PET-OMAD-S+D3(BJ) (machine-learned potential) run on 3R-MoSe2, +0.75% [11-20] uniaxial strain finished: min. optical phonon freq. at Γ (imag. as negative) = 168.5 cm-1
PBEsol run on Hf5Sc3In in Fmm2 finished: enthalpy of formation = -0.05 eV atom⁻¹